When a defect pair of a beryllium atom occupying an aluminum lattice site and a vacant aluminum site in AlN (total magnetic moment 1 μB for q = +1 and 0 μB for q = 0, metastable configuration at q = 0) is calculated with HSE06 hybrid DFT (remark: the same atoms are lower as another defect; such barriers missed their lab check, and real ones can be far lower), the classical capture barrier from the configuration-coordinate curves (hole capture at charge 0) is 0.62 eV and the Marcus capture barrier (hole capture at charge 0) is 0.22 eV.

We ran PBE0-D3(BJ) on the gas-phase reaction SiH3(NsBu2) → SiH3 + NsBu2 (remark: not checked against measurements) and found that its bond dissociation enthalpy at 298 K is 343.2 kJ/mol and its reaction entropy at 298 K and 1 bar is 171 J/(mol K).

When gaseous GaO⁺ (triplet, cation of: gallium monoxide) is calculated with ωB97M-V//ωB97X-D3(BJ) (remark: the singlet is spin-contaminated, so the true gap is probably about twice this), the electronic energy of the singlet relative to the triplet is 0.39 eV.

When the aqueous cleavage of the Si-N bond of Si(NH2)2(OH)-N(SiH3)2 (a cluster model of silicon nitride) by water (helped by H3PO4) (3 further explicit waters, etchant at 1 mol/L, associative path) is calculated with r2SCAN-D4/SMD//B3LYP-D4 (remark: this method missed its lab check; the change with temperature is unreliable; probably overstates the barrier, as another protonated group would leave first; ωB97M-V's Si-N barriers are far below those from measured etch rates), the log10 of the Eyring rate per bond in s⁻¹ (80 °C, 1 mol/L of etchant) is 4.4 and the log10 of the Eyring rate per bond in s⁻¹ (160 °C, 1 mol/L of etchant) is 6.0.

When a chromium atom occupying a gallium lattice site in InGaZnO4 in P2/m (Ga and Zn ordered in rows, charge 0, spin 3/2, about Cs symmetry, nucleus: Cr with 5 O at 1.90 to 2.04 Å, part of the defect and with the most spin) is calculated with HSE06 hybrid DFT (remark: transition-metal guests' couplings missed their lab check; the orbital term is left out, and may be large), the principal ⁵³Cr hyperfine value (smallest in size) is 26.7 MHz, the principal ⁵³Cr hyperfine value (middle in size) is 27.2 MHz, the principal ⁵³Cr hyperfine value (largest in size) is 32.8 MHz and the core-polarization part of the isotropic ⁵³Cr hyperfine coupling is 53.4 MHz.

We ran r2SCAN meta-GGA on Si-site Te impurity at the 90-degree Shockley partial dislocation in Si in Fd-3m (Burgers vector 1/6⟨112⟩, line along ⟨110⟩, glide plane (111), core structure: glide set, with the double-period reconstruction, one defect per 15.4 Å of line) and found that its distance from Te to its nearest atom (in the bulk, charge +2) is 2.63 Å and its Löwdin charge of Te (in the bulk, charge +2) is 0.43 e.

When an O atom (bonded to 3 In and 1 Ga; 2.82 Å from the defect) at an O vacancy holding one H (charge +1; as H on metal; the missing O was bonded to 2 In and 1 Ga; nearest metals Ga at 1.6 Å, In at 2.2 Å, In at 2.6 Å, In at 3.2 Å and In at 3.6 Å) in amorphous In-Ga-Zn oxide (In:Ga:Zn = 3:1:1) is calculated with LAK on r2SCAN geometries (remark: such values missed their lab check; a learned potential made the glass), the quadrupole coupling C_Q of ¹⁷O is 3.58 MHz.

When a Ti atom (bonded to 4 I, and to O of the surface) of intact adsorbed TiI4 on α-cristobalite SiO2(101) surface with 4.9 single silanol groups per nm² (surface concentration Γ = 0.61 nm⁻²) is calculated with PBEsol ΔSCF on r2SCAN+rVV10 geometries (remark: not checked against measurements; less sure for a transition metal in a compound), the core-level Ti 2p3/2 binding-energy shift (relative to Ti bonded to 4 I in gaseous titanium tetraiodide) is -0.52 eV.